Task: estimate the r²SCAN result for an O atom (bonded to 1 Ga and 2 Zn; 3.38 Å from the defect) at an O vacancy (charge 0; the missing O was bonded to 1 Ga and 3 Zn; nearest metals Zn at 1.4 Å, Ga at 1.7 Å, Zn at 1.9 Å, Zn at 2.4 Å and Zn at 3.4 Å) in amorphous Ga-Zn oxide (Ga:Zn = 1:2) (remark: not checked against measurements; a learned potential made the glass; with the core hole its sign may differ).
Answer: initial-state O 1s binding-energy shift (relative to its element's mean in the defect-free film) -0.05 eV and initial-state O 1s binding-energy shift (relative to the same atom without the defect) 0.03 eV

Q: What does r²SCAN give for an O atom (bonded to 2 In and 2 Zn; 3.75 Å from the defect) at interstitial H (charge +1; as a hydroxyl; nearest metals Zn at 2.4 Å, Zn at 2.5 Å, Zn at 2.5 Å, In at 2.8 Å and Zn at 2.9 Å) in a-InZnO (In:Zn = 2:1) (remark: not checked against measurements; a learned potential made the glass; without the cell's charged background, about 0.2 eV higher per unit of positive charge; with the core hole its sign may differ)?
A: The initial-state O 1s binding-energy shift (relative to its element's mean in the defect-free film) is 0.18 eV and the initial-state O 1s binding-energy shift (relative to the same atom without the defect) is 0.34 eV.

Task: estimate the r²SCAN result for an O atom (bonded to 2 Ga and 2 Zn; 3.38 Å from the defect) at an O vacancy holding two H (charge +2; as one H on metal and a hydroxyl; the missing O was bonded to 2 Ga and 1 Zn; nearest metals Ga at 1.5 Å, Zn at 2.4 Å, Ga at 2.5 Å, Zn at 3.1 Å and Zn at 3.3 Å) in a-GaZnO (Ga:Zn = 1:1) (remark: not checked against measurements; a learned potential made the glass; without the cell's charged background, about 0.2 eV higher per unit of positive charge; with the core hole its sign may differ).
Answer: initial-state O 1s binding-energy shift (relative to its element's mean in the defect-free film) 0.27 eV and initial-state O 1s binding-energy shift (relative to the same atom without the defect) 0.21 eV

Q: What does r²SCAN give for an O atom (bonded to 1 In and 2 Ga; 3.08 Å from the defect) at an O vacancy (charge +2; the missing O was bonded to 4 Ga; nearest metals Ga at 2.1 Å, Ga at 2.3 Å, Ga at 2.4 Å, Ga at 2.7 Å and Ga at 3.1 Å) in a-InGaO (In:Ga = 1:5) (remark: not checked against measurements; a learned potential made the glass; includes a lasting rearrangement of the glass; without the cell's charged background, about 0.2 eV higher per unit of positive charge; with the core hole its sign may differ)?
A: The initial-state O 1s binding-energy shift (relative to its element's mean in the defect-free film) is -0.39 eV and the initial-state O 1s binding-energy shift (relative to the same atom without the defect) is -0.04 eV.

Q: What does r²SCAN give for an O atom (bonded to 3 In and 1 Ga; 3.77 Å from the defect) at interstitial H (charge -1; as a hydroxyl; nearest metals Ga at 2.3 Å, Ga at 2.5 Å, Ga at 2.6 Å, Zn at 2.6 Å and In at 2.6 Å) in amorphous In-Ga-Zn oxide (In:Ga:Zn = 2:1:2) (remark: not checked against measurements; a learned potential made the glass; metals trap two of the electrons, and in HSE06 such forms are almost never as stable as charge +1; includes a lasting rearrangement of the glass; without the cell's charged background, about 0.2 eV higher per unit of positive charge; with the core hole its sign may differ)?
A: The initial-state O 1s binding-energy shift (relative to its element's mean in the defect-free film) is 0.28 eV and the initial-state O 1s binding-energy shift (relative to the same atom without the defect) is 0.27 eV.

Q: What does r²SCAN give for an O atom (bonded to 3 In; 3.00 Å from the defect) at an O vacancy holding one H (charge -1; as H on metal; the missing O was bonded to 3 In; nearest metals In at 1.8 Å, In at 2.1 Å, In at 2.4 Å, In at 3.4 Å and In at 3.6 Å) in amorphous In-Zn oxide (In:Zn = 5:1) (remark: not checked against measurements; a learned potential made the glass; it may ionize in a larger cell; metals trap two of the electrons, and in HSE06 such forms are almost never as stable as charge +1; without the cell's charged background, about 0.2 eV higher per unit of positive charge; with the core hole its sign may differ)?
A: The initial-state O 1s binding-energy shift (relative to its element's mean in the defect-free film) is 0.04 eV and the initial-state O 1s binding-energy shift (relative to the same atom without the defect) is 0.15 eV.

Q: What does r²SCAN give for an O atom (bonded to 2 In and 2 Ga; 3.40 Å from the defect) at interstitial H (charge +1; as a hydroxyl; nearest metals Ga at 2.3 Å, Ga at 2.5 Å, Ga at 2.6 Å, In at 2.8 Å and In at 2.9 Å) in a-InGaO (In:Ga = 1:2) (remark: not checked against measurements; a learned potential made the glass; without the cell's charged background, about 0.2 eV higher per unit of positive charge; with the core hole its sign may differ)?
A: The initial-state O 1s binding-energy shift (relative to its element's mean in the defect-free film) is -0.38 eV and the initial-state O 1s binding-energy shift (relative to the same atom without the defect) is 0.18 eV.

Q: What does r²SCAN give for an O atom (bonded to 1 In and 2 Ga; 3.30 Å from the defect) at interstitial H (charge -1; as a hydroxyl; nearest metals Ga at 2.6 Å, Ga at 2.7 Å, In at 2.9 Å, Ga at 3.0 Å and Ga at 3.4 Å) in amorphous InGaZnO₄ (remark: not checked against measurements; a learned potential made the glass; metals trap two of the electrons, and in HSE06 such forms are almost never as stable as charge +1; includes a lasting rearrangement of the glass; without the cell's charged background, about 0.2 eV higher per unit of positive charge; with the core hole its sign may differ)?
A: The initial-state O 1s binding-energy shift (relative to its element's mean in the defect-free film) is 0.19 eV and the initial-state O 1s binding-energy shift (relative to the same atom without the defect) is 0.15 eV.

Task: estimate the r²SCAN result for an O atom (bonded to 4 Zn; 3.32 Å from the defect) at an O vacancy holding one H (charge +1; as H on metal; the missing O was bonded to 4 Zn; nearest metals Zn at 1.9 Å, Zn at 1.9 Å, Zn at 2.1 Å, Zn at 2.6 Å and Zn at 3.2 Å) in a-InZnO (In:Zn = 1:5) (remark: not checked against measurements; a learned potential made the glass; without the cell's charged background, about 0.2 eV higher per unit of positive charge; with the core hole its sign may differ).
Answer: initial-state O 1s binding-energy shift (relative to its element's mean in the defect-free film) 0.04 eV and initial-state O 1s binding-energy shift (relative to the same atom without the defect) 0.04 eV

Q: What does r²SCAN give for an O atom (bonded to 1 In and 3 Zn; 3.45 Å from the defect) at an O vacancy holding one H (charge +1; as H on metal; the missing O was bonded to 3 In; nearest metals In at 2.1 Å, In at 2.3 Å, In at 2.5 Å, Zn at 3.4 Å and In at 3.5 Å) in amorphous In-Ga-Zn oxide (In:Ga:Zn = 5:1:6) (remark: not checked against measurements; a learned potential made the glass; without the cell's charged background, about 0.2 eV higher per unit of positive charge; with the core hole its sign may differ)?
A: The initial-state O 1s binding-energy shift (relative to its element's mean in the defect-free film) is 0.34 eV and the initial-state O 1s binding-energy shift (relative to the same atom without the defect) is 0.15 eV.

Q: What does r²SCAN give for an O atom (bonded to 3 In and 1 Zn; 3.35 Å from the defect) at an O vacancy holding one H (charge -1; as H on metal; the missing O was bonded to 2 In and 2 Zn; nearest metals Zn at 1.9 Å, In at 1.9 Å, Zn at 2.1 Å, In at 2.4 Å and Zn at 2.7 Å) in amorphous In-Zn oxide (In:Zn = 1:3) (remark: not checked against measurements; a learned potential made the glass; it may ionize in a larger cell; metals trap two of the electrons, and in HSE06 such forms are almost never as stable as charge +1; without the cell's charged background, about 0.2 eV higher per unit of positive charge; with the core hole its sign may differ)?
A: The initial-state O 1s binding-energy shift (relative to its element's mean in the defect-free film) is -0.34 eV and the initial-state O 1s binding-energy shift (relative to the same atom without the defect) is -0.19 eV.

Q: What does r²SCAN give for an O atom (bonded to 3 In; to 4 In without the defect; 2.51 Å from the defect) at an O vacancy holding two H (charge +2; as one H on metal and a hydroxyl; the missing O was bonded to 4 In; nearest metals In at 2.0 Å, In at 2.3 Å, In at 2.4 Å, In at 2.9 Å and In at 4.0 Å) in amorphous In₂O₃ (remark: not checked against measurements; a learned potential made the glass; without the cell's charged background, about 0.2 eV higher per unit of positive charge; with the core hole its sign may differ)?
A: The initial-state O 1s binding-energy shift (relative to its element's mean in the defect-free film) is 0.19 eV and the initial-state O 1s binding-energy shift (relative to the same atom without the defect) is -0.10 eV.